DFT (r2SCAN) run on Ti6SiN4 (Cmcm, orthorhombic) finished: theoretical energy gap = 0.00 eV
the relaxation of a second structure type (r2SCAN+rVV10) run on chalcopyrite CdGeP2 (I-42d) finished: theoretical change in the Kohn–Sham gap on adopting the α-NaFeO2 structure type = -1.31 eV, relative volume change on going to the α-NaFeO2-type phase = -17.9 %
DFT (r2SCAN) run on AgAsF6 (Fm-3m, cubic) finished: bulk modulus B = 31 GPa
DFT (r2SCAN) run on Rb2Ba6Sb5HO (I4/mcm, tetragonal) finished: bulk modulus B = 26 GPa
DFT (r2SCAN) run on Y3Pt (Pnma), no spin finished: theoretical energy gap = 0.00 eV
DFT (r2SCAN) run on intermetallic La2InGa2 (P4/mbm, tetragonal) finished: enthalpy of formation = -0.71 eV per atom
DFT (r2SCAN) run on niobium oxide (Nb4O5) (Cmmm, orthorhombic) finished: magnetic moment per atom = 0.00 μB per atom
r2SCAN+rVV10 run on zinc beryllium selenide (Zn3BeSe4) (P-43m, cubic) finished: bulk modulus B = 71 GPa
DFT (r2SCAN) run on alpha-Na3AlH6 finished: theoretical density = 1.52 g/cm3, energy relative to competing phases = -13 meV atom⁻¹, E_coh = 2.35 eV per atom [lab value: density = 1.45 g/cm³]
r2SCAN0 run on magnesium hafnium oxide (MgHfO3) (R3c, rhombohedral) finished: magnetic moment per atom = 0.00 μB per atom
DFT (r2SCAN) run on intermetallic FePt2 (I4_1/amd, tetragonal) finished: enthalpy of formation = -0.31 eV per atom
DFT (r2SCAN) run on YMgAu (P-62m) finished: average volume per atom = 22.6 Å^3/atom